Calculated properties

Within a learned potential, Reuss's bound at 300 K, on a structure that the potential relaxed and DFT didn't, Ba2Ag3Ge5 (P-4m2) is found to have a Reuss-averaged bulk modulus BR at 300 K (ML potential) of 60 GPa.